Computed values

Q: What does r2SCAN+U+rVV10 give for BaSr2MnCl8 (P2/m)?
A: The electron effective mass m* is 0.55 m₀.